With optB88-vdW//rev-vdW-DF2, we obtain for adsorbed BBB on Si-terminated CoSi2(111) (remark: the same calculation in rev-vdW-DF2 missed its lab check; a pose that displaces a surface atom is lower) an E_form using BH3 gas and H2 gas as references of -0.69 eV.

Calculations on CH3NC(CH3)N on Cu(111) with r2SCAN+rVV10//rev-vdW-DF2 (remark: the same calculation in rev-vdW-DF2 missed its lab check) yield an energy of formation from CH4(g), NH3(g) and H2(g) of 3.77 eV.